Calculated properties

When a Ga atom (bonded to 4 O at 1.82 to 1.86 Å) in amorphous phase of InGaZnO4 (3 K/ps quench) (defect-free, quenched sample 5) is calculated with LAK on r2SCAN geometries (remark: such values missed their lab check; a learned potential made the glass), the ⁷¹Ga C_Q is 5.8 MHz.